Simulation summary

Compound; Symmetry; Functional; Result
Hf3In2Al; P4/mmm; rMS-RPBEl; enthalpy of formation -0.3 eV/atom
SnSi3CGe3; Amm2; DFT-HSE06; lowest zone-centre optic mode frequency (negative when imaginary) 57.62 cm-1